DFT results

Q: What does BEEF-vdW give for IF3 in Pnma (compare: mixture)?
A: The E_f (BEEF-vdW) is -1.411 eV/atom, the formation energy uncertainty from the BEEF-vdW ensemble is 0.146 eV/atom, the spread of ΔE = E − E(competing-phase mixture) is 43 meV/atom and the share of ensemble functionals that energetically favor it over the mixture of competing phases is 2 %.

Task: estimate the r2SCAN+rVV10 result for γ-MnS.
Answer: ρ 3.43 g cm⁻³, energy relative to competing phases -62 meV/atom and atomisation energy per atom 4.37 eV/atom
In the lab, it shows a density of 3.248 g/cm³ (wurtzite). In the lab, MnS (phase not stated) shows a cohesive energy of 185 kcal/mol, or 4.01 eV per atom (four-coordinate structure).

Q: What does r2SCAN give for Ca2MgP2 in Pmmn, No. 59?
A: The formation enthalpy is -1.2 eV/atom.

Task: estimate the HSE06 result for NaNdS2 in R-3m, No. 166 (remark: 4f levels left out).
Answer: calculated E_gap 3.1 eV

Q: What does HSE06 give for Ba2AuBi in Fm-3m?
A: The calculated min. direct gap is 1.18 eV.

Task: estimate the r2SCAN+rVV10 result for PbThF6 in P31c.
Answer: calculated min. direct gap 5.46 eV

Q: What does r2SCAN+rVV10 give for NaYCu2O4 in P4/mmm?
A: The mean atomic volume is 11 A^3/atom.

Q: What does HSE06 give for Na2HfO3 in Immm, No. 71?
A: The formation enthalpy is -2.6 eV/atom.